{"formula": "Sr2CoPtO6", "case": "(100) film, about 8 Å thick, with S for the outermost O", "xc": "DFT (LDA)", "net magnetic moment μ [μB per atom]": 0.35}
{"formula": "PbCdOCl2", "sg": "P21/c", "case": "(010) surface, 6.0 Å film", "xc": "hybrid DFT (HSE06)", "ionization potential [eV]": 7.82}
{"formula": "wurtz-stannite Cu2CdSiS4", "case": "Cd-site Sb (Sb_Cd), 1 of 4 replaced", "xc": "PBEsol+D3", "M_tot per cell [Bohr magnetons]": 1, "maximum atom-resolved spin moment [Bohr magnetons]": 0.455}
{"formula": "orthorhombic BaCo2Ga5(0 1 0) slab", "sg": "Immm", "case": "17.2 Å thick", "xc": "hybrid DFT (HSE06)", "remark": "doubtful: it includes the strain energy of another functional's geometry", "specific surface energy [J m⁻²]": 1.04}